Computed values

r2SCAN meta-GGA gives cubic double perovskite strontium nickel tungstate (remark: doubtful) a hole mass (harmonic mean over directions) of 0.684 m_e.
mBJ predicts that delafossite AgN2Ta (+1% biaxial strain in the (0001) plane) has a hole mass (harmonic mean over directions) of 0.441 m_e.
DFT (PBEsol) gives Al2LaLuO6 in Imm2 (-1% biaxial strain in the (100) plane) (remark: doubtful) a hole mass (harmonic mean over directions) of 1.051 m_e.
DFT-LDA predicts that MoSeS in C2/m (+2% biaxial strain in the (100) plane) has a hole mass (harmonic mean over directions) of 0.762 m_e, an energy relative to the unstrained cell of 11.70 meV/atom and a mean in-plane stress, positive in tension of 4.955 GPa.
DFT-LDA gives AlBi3O6 in R3 (remark: doubtful) a hole mass (harmonic mean over directions) of 1.786 m_e.
DFT-LDA predicts that O4PbSn3 in Cm (at 2 GPa) has a hole mass (harmonic mean over directions) of 0.930 m_e.
rev-vdW-DF2 gives GeS2Sn in Cmc2_1 a hole mass (harmonic mean over directions) of 0.352 m_e.
PW91 predicts that As4MgSi2Zn in I-4 (-3.6% uniaxial strain along [110], other dimensions held) has a hole mass (harmonic mean over directions) of 0.232 m_e.
When AlSb (F-43m) is measured, the hole mass is 0.4 m_e (zincblende, 300 K). mBJ predicts that zinc-blende aluminum antimonide has a hole mass (harmonic mean over directions) of 0.224 m_e.
DFT-LDA predicts that As3LaO8 in Cm (at 3 GPa) has a hole mass (harmonic mean over directions) of 1.793 m_e.
GFN1-xTB (tight binding) gives HfO8Ti3 in P2/m (-1.5% biaxial strain in the (001) plane) a hole mass (harmonic mean over directions) of 0.831 m_e, an energy relative to the unstrained cell of 3.213 meV/atom and a mean in-plane stress, positive in tension of -3.472 GPa.
rev-vdW-DF2 gives PbTiO3 (PTO) in Pm-3m (on the lattice of PbSnO3) (remark: doubtful) a hole mass (harmonic mean over directions) of 2.122 m_e.
DFT (PBE) predicts that a two-dimensional crystal of S4Se2Sn3 has a hole mass (harmonic mean over directions) of 0.481 m_e.
DFT (PBE) gives AlGaIn2Mg2O8 in Pm (remark: doubtful) a hole mass (harmonic mean over directions) of 3.040 m_e.
r2SCAN+rVV10 gives InGa3Se3S in P3m1 (+1% uniaxial strain along [0001]) a hole mass (harmonic mean over directions) of 0.351 m_e.
DFT (PBE) gives Pb2ZrTiO6 in P4/mmm (at 9 GPa) a hole mass (harmonic mean over directions) of 0.433 m_e.